Crystal, Symmetry, Functional, Remark, Energy difference ΔE with respect to the trigonal prismatic 2H phase [meV per atom]
molybdenum telluride MoTe₂, "P6₃mc, No. 186", DFT (LDA), doubtful: it includes the strain energy of another functional's geometry, 10.76